formula & symmetry & method & magnetic moment per atom [μB per atom] \\
\hline
YRhH3 & Pm-3m & GGA-PBEsol & 0.00 \\
K2SrMgI6 & Cmc21 & r²SCAN & 0.00 \\
SrNi2Ga5 & Immm & r²SCAN & 0.00 \\
YAsS & C2/m & r2SCAN+D4 & 0.00 \\
PtTe & P-3m1 & r2SCAN+rVV10 & 0.00 \\
silver(I) sulfide (Ag2S) & Cmcm & r²SCAN & 0.00 \\
Li2HCl3 & R-3m & vdW-DF-cx & 0.00 \\
ScHf3C4 & Pm-3m & r²SCAN & 0.00 \\
SrMg2Sn2 & P4/nmm & r2SCAN+rVV10 & 0.00 \\
NaAsS2 & Fdd2 & GGA-PBEsol & 0.00 \\
NaBaCd4As4 & P2/m & r²SCAN & 0.00 \\
potassium hexafluoropalladate(IV) (K2PdF6) & P-3m1 & r2SCAN+rVV10 & 0.00 \\
CuInCl4 & I-4 & rev-vdW-DF2 & 0.00 \\
Pt2ZrSe6 & P-3m1 & r2SCAN+rVV10 & 0.00 \\
sodium aluminum tetrafluoride (NaAlF4) & Cmcm & r²SCAN & 0.00 \\
CaAlSi & P63/mmc & r2SCAN+rVV10 & 0.00 \\
LiMg2O2 & R-3m & r2SCAN+rVV10 & 0.00 \\
Cs2Y2W3O13 & P63/mmc & r²SCAN & 0.00 \\
rhenium triboride (ReB3) & P-6m2 & r²SCAN & 0.00 \\
Na16O7 & Fm-3m & r²SCAN & 0.00 \\
Li2InSn4 & P4/mbm & r²SCAN & 0.00 \\
manganese diphosphide (MnP2) & Pnnm & r²SCAN & 0.00 \\
thoreaulite (SnTa2O6) & - & r2SCAN+rVV10 & 0.00 \\
Ga2GeTe & P-4m2 & r²SCAN & 0.00 \\
YCuSi & P63/mmc & DFT-LDA & 0.00 \\
Na2SrCdSb2 & Pmc21 & r2SCAN+rVV10 & 0.00 \\
BaCuZnH & P4/nmm & r²SCAN & 0.00 \\
gallium oxide bromide (GaOBr) & Pmmn & r²SCAN & 0.00 \\
yttrium oxide iodide (YOI) & P4/nmm & r²SCAN & 0.00 \\
LiScH2O & P-6m2 & r²SCAN & 0.00 \\
potassium metaaluminate (KAlO2) & Ima2 & r2SCAN+rVV10 & 0.00 \\
SrSb2O2(CO3)2 & Ccc2 & GGA-PBEsol & 0.00 \\